r2SCAN+rVV10 gives non-crystalline Al0.8Si0.12B0.08ON0.37 (remark: a learned potential made the glass) a specific heat capacity in the harmonic approximation at 100 K of 0.213 J/g·K, a specific heat capacity in the harmonic approximation at 150 K of 0.383 J/g·K, a specific heat capacity in the harmonic approximation at 200 K of 0.538 J/g·K, a specific heat capacity in the harmonic approximation at 250 K of 0.669 J/g·K, a specific heat capacity in the harmonic approximation at 300 K of 0.774 J/g·K and a specific heat capacity in the harmonic approximation at 400 K of 0.925 J/g·K.
r2SCAN+rVV10 gives amorphous C85B15 at 3.274 g/cm³ (remark: a learned potential made the glass; the glass is under strong stress) a specific heat capacity in the harmonic approximation at 500 K of 1.24 J/g·K and a specific heat capacity in the harmonic approximation at 600 K of 1.43 J/g·K.